DFT results

PBEsol, Reuss's bound at 300 K predicts that MnSn2 (I4/mcm) has a PBEsol Reuss bulk modulus KR at 300 K of 71.3 GPa.
PBEsol, Reuss's bound at 300 K predicts that Cu2SiS3 (P2_1/c) has a PBEsol Reuss bulk modulus KR at 300 K of 62.4 GPa.
PBEsol, Reuss's bound at 300 K predicts that Co7Fe (Fm-3m) has a PBEsol Reuss bulk modulus KR at 300 K of 223.0 GPa.